When HfSrAlON glass (29.3 at.% Hf, 7.4 at.% Sr, 2.3 at.% Al, 43.9 at.% O and 17.1 at.% N) is calculated with r2SCAN with HSE06's shift (remark: a learned potential made the glass), the computed Tauc optical gap is 3.83 eV and the optical constant n at 633 nm is 2.170. We ran r2SCAN+rVV10 on silicon lithium sodium oxide glass (Li/(Si+Li+Na) = 0.17, Na/(Si+Li+Na) = 0.12) (remark: a learned potential made the glass) and found that its mass density (ρ) is 2.308 g/cm3, its elastic modulus is 60.9 GPa, its mean cationic coordination number ⟨CN⟩ is 4.06, its average bond distance is 1.807 Å and its formation energy per atom is -2.85 eV/atom. When lanthanum hafnium oxide glass (La$_{0.8}$Hf$_{0.2}$O$_{1.6}$) is calculated with r2SCAN+rVV10 (remark: a learned potential made the glass), the mass density (ρ) is 6.746 g/cm3, the elastic modulus is 83.0 GPa, the mean cationic coordination number ⟨CN⟩ is 6.35, the average bond distance is 2.394 Å and the formation energy per atom is -3.71 eV/atom. When silicon boron oxide glass (B/(Si+B) = 0.38) is calculated with r2SCAN+rVV10 (remark: a learned potential made the glass), the mass density (ρ) is 2.091 g/cm3, the elastic modulus is 46.2 GPa, the mean cationic coordination number ⟨CN⟩ is 3.61, the average bond distance is 1.539 Å and the formation energy per atom is -2.82 eV/atom. We ran r2SCAN with HSE06's shift on amorphous Ti53Si38Hf9 oxide (remark: a learned potential made the glass) and found that its computed Tauc optical gap is 4.31 eV and its optical constant n at 633 nm is 1.946. When silicon magnesium phosphorus oxide glass (Si$_{0.84}$Mg$_{0.1}$P$_{0.06}$O$_{1.93}$) is calculated with r2SCAN meta-GGA (remark: a learned potential made the glass), the dielectric constant κ (static) is 4.22. We ran r2SCAN with HSE06's shift on SiC$_{0.643}$N$_{0.738}$ glass (2.677 g/cm3) (remark: a learned potential made the glass; this method failed a lab check: refractive index) and found that its optical constant n at 633 nm is 2.470. When Sb$_4$Se$_3$S$_3$ glass is calculated with r2SCAN meta-GGA (remark: a learned potential made the glass), the dielectric constant κ (static) is 26.1. We ran r2SCAN with HSE06's shift on amorphous As24Ge5Sb5Se66 (remark: a learned potential made the glass; this method failed a lab check: Tauc gap, between like materials) and found that its computed Tauc optical gap is 1.67 eV. We ran r2SCAN meta-GGA on amorphous Zr89Hf11 oxide (remark: a learned potential made the glass) and found that its dielectric constant κ (static) is 24.7. When Ge-Hf-O glass (cation ratio Ge:Hf = 53:47) is calculated with r2SCAN+rVV10 (remark: a learned potential made the glass), the mass density (ρ) is 6.387 g/cm3, the elastic modulus is 88.7 GPa, the mean cationic coordination number ⟨CN⟩ is 5.14, the average bond distance is 1.955 Å and the formation energy per atom is -2.64 eV/atom. We ran r2SCAN with HSE06's shift on Te-Se-Ge glass (32 at.% Se and 10 at.% Ge, balance Te) (remark: a learned potential made the glass; this method failed a lab check: Tauc gap, between like materials) and found that its computed Tauc optical gap is 0.683 eV. We ran r2SCAN with HSE06's shift on Se-Ga-Sb glass (24 at.% Ga and 18 at.% Sb, balance Se) (remark: a learned potential made the glass) and found that its optical constant n at 1550 nm is 2.895. When amorphous Fe62B26Si12 is calculated with r2SCAN meta-GGA (remark: a learned potential made the glass), the mass density (ρ) is 6.721 g/cm3, the average coordination number is 11.7, the average bond distance is 2.416 Å and the formation energy per atom is -0.0423 eV/atom. We ran r2SCAN+rVV10 on aluminum silicon barium scandium oxide glass (Si/(Al+Si+Ba+Sc) = 0.16, Ba/(Al+Si+Ba+Sc) = 0.14, Sc/(Al+Si+Ba+Sc) = 0.11) (remark: a learned potential made the glass) and found that its mass density (ρ) is 3.521 g/cm3, its elastic modulus is 105 GPa, its mean cationic coordination number ⟨CN⟩ is 5.00, its average bond distance is 2.050 Å and its formation energy per atom is -3.27 eV/atom. We ran r2SCAN meta-GGA on LaSiON glass (21.5 at.% La, 17.6 at.% Si, 47.5 at.% O and 13.4 at.% N) (remark: a learned potential made the glass) and found that its dielectric constant κ (static) is 17.1. When SiON glass (37.4 at.% Si, 38.2 at.% O and 24.4 at.% N) is calculated with r2SCAN+rVV10 (remark: a learned potential made the glass), the mass density (ρ) is 2.713 g/cm3, the elastic modulus is 147 GPa, the mean cationic coordination number ⟨CN⟩ is 4.00, the average bond distance is 1.679 Å and the formation energy per atom is -2.11 eV/atom. When amorphous Ge33Se36Te31 is calculated with r2SCAN with HSE06's shift (remark: a learned potential made the glass; this method failed a lab check: Tauc gap, between like materials), the computed Tauc optical gap is 0.991 eV. When Te-Se-Si-Ga glass (33.1 at.% Se, 17 at.% Si and 6 at.% Ga, balance Te) is calculated with r2SCAN+D3 (remark: a learned potential made the glass), the computed E$_g$ (without band tails) is 1.27 eV. We ran r2SCAN meta-GGA on barium germanium lanthanum oxide glass (Ge/(Ba+Ge+La) = 0.38, La/(Ba+Ge+La) = 0.23) (remark: a learned potential made the glass) and found that its dielectric constant κ (static) is 14.7. When Te-Ge glass (37 at.% Ge, balance Te) is calculated with r2SCAN+rVV10 (remark: a learned potential made the glass), the mass density (ρ) is 5.430 g/cm3, the elastic modulus is 23.4 GPa, the average coordination number is 2.81, the average bond distance is 2.702 Å and the formation energy per atom is 0.0585 eV/atom. We ran r2SCAN with HSE06's shift on silicon lanthanum oxide glass (La/(Si+La) = 0.25) (remark: a learned potential made the glass) and found that its optical constant n at 633 nm is 1.650. When amorphous Si58Al28Sr14 oxynitride with 13% N is calculated with HSE06 hybrid DFT (remark: a learned potential made the glass), the computed energy gap including band tails is 5.06 eV. When zinc indium tin magnesium oxide glass (In/(Zn+In+Sn+Mg) = 0.24, Sn/(Zn+In+Sn+Mg) = 0.22, Mg/(Zn+In+Sn+Mg) = 0.18) is calculated with r2SCAN with HSE06's shift (remark: a learned potential made the glass), the optical constant n at 633 nm is 2.022. We ran r2SCAN with HSE06's shift on aluminum zirconium hafnium oxide glass (Zr/(Al+Zr+Hf) = 0.22, Hf/(Al+Zr+Hf) = 0.21) (remark: a learned potential made the glass) and found that its computed Tauc optical gap is 5.52 eV and its optical constant n at 633 nm is 1.903. We ran r2SCAN meta-GGA on aluminum tantalum silicon oxide glass (Ta/(Al+Ta+Si) = 0.34, Si/(Al+Ta+Si) = 0.11) (remark: a learned potential made the glass) and found that its dielectric constant κ (static) is 9.93. We ran r2SCAN with HSE06's shift on amorphous Al28Si27K25B20 oxide (remark: a learned potential made the glass) and found that its computed Tauc optical gap is 6.26 eV and its optical constant n at 633 nm is 1.495. We ran r2SCAN with HSE06's shift on silicon yttrium aluminum lanthanum oxide glass (Y/(Si+Y+Al+La) = 0.33, Al/(Si+Y+Al+La) = 0.09, La/(Si+Y+Al+La) = 0.06) (remark: a learned potential made the glass) and found that its optical constant n at 633 nm is 1.699. We ran r2SCAN meta-GGA on IZO glass (In:Zn = 77:23) (remark: a learned potential made the glass) and found that its dielectric constant κ (static) is 15.5. We ran r2SCAN meta-GGA on aluminum boron silicon barium oxide glass (B/(Al+B+Si+Ba) = 0.27, Si/(Al+B+Si+Ba) = 0.23, Ba/(Al+B+Si+Ba) = 0.05) (remark: a learned potential made the glass) and found that its dielectric constant κ (static) is 6.38. When ITZO glass (Zn:Sn:In = 74:14:12) is calculated with r2SCAN+rVV10 (remark: a learned potential made the glass), the mass density (ρ) is 6.022 g/cm3, the elastic modulus is 110 GPa, the mean cationic coordination number ⟨CN⟩ is 4.62, the average bond distance is 2.029 Å and the formation energy per atom is -1.63 eV/atom. When silicon lanthanum zirconium oxide glass (La/(Si+La+Zr) = 0.25, Zr/(Si+La+Zr) = 0.06) is calculated with r2SCAN with HSE06's shift (remark: a learned potential made the glass), the optical constant n at 633 nm is 1.679.